Within SCAN, Sc at the Mo position in orthorhombic BaMoO₃ (space group Cmmm) (ε_biaxial = +2%, strain plane (110) in the ordered-cell basis, Sc doping level 25%) is found to have a density of states N(E) averaged over approximately EF ± 0.4 eV of 0.266 states/eV per atom.
Within revTPSS, Cu at the Mn position in tetragonal Mn₂AgAl (space group P4/mmm) (25% Cu doping) (remark: not the ground state) is found to have a density of states N(E) averaged over approximately EF ± 0.4 eV of 0.647 states/eV per atom, a spin polarisation of the electronic states near the Fermi level of -43.42 %, a total magnetization of the cell of 9.068 Bohr magnetons and a largest local magnetic moment (spin contribution) of 3.315 Bohr magnetons.
A neutral native C interstitial in triclinic Zr₈CN₇ (space group P1̄) (32-atom simulation cell) was studied in DFT-PBE, where its density of states N(E) averaged over approximately EF ± 0.4 eV equals 0.308 states/eV per atom.
Within DFT (LDA), TaW3Se4Te4 (space group P3m1) is found to have a density of states N(E) averaged over approximately EF ± 0.4 eV of 0.235 states/eV per atom.